At the r²SCAN level, Te on O's site in monoclinic HfO2 [P21/c] (on the O site with 4 Hf neighbours at a mean 2.20 Å, net spin 1 μB at charge +5 and 0 μB at charge +4, in a metastable form at charge +4) (remark: it has rearranged away from the named sites; one charge is never the lowest (negative U); an unsure charge correction; such values missed their lab check) shows an emission bandwidth at 0 K for electron capture by a center of charge +5 of 0.46 eV.